Calculated properties

hafnium-doped wurtzite AlN (18.8% of the cation sites) with 6.25% compensating cation vacancies, zero external stress, single Al36Hf9N48 SQS cell, concerted ferroelectric switching via layered hexagonal geometry by r2SCAN+rVV10 (remark: not checked against measurements) → polarisation switching barrier 97.3 meV per formula unit, relative energy of the reversed state (initial state = 0, dopants not redistributed) 11.3 meV per formula unit, spontaneous polarisation along c, taken as half the switched charge 110.9 μC/cm²
polar orthorhombic (Pca21) ZrO2 with Gd on 6.25% of the cation sites, Ge on 3.12% of the cation sites and compensating vacancies on 1.56% of the O sites, stress-free, one quasi-random Zr29Gd2GeO63 cell, uniform polarization reversal with the polar and spacer layers swapping roles by DFT-PBEsol (remark: not checked against measurements) → polarisation switching barrier 29.8 meV per formula unit, relative energy of the reversed state (initial state = 0, dopants not redistributed) 21.5 meV per formula unit, spontaneous polarisation along c, taken as half the switched charge 45.9 μC/cm²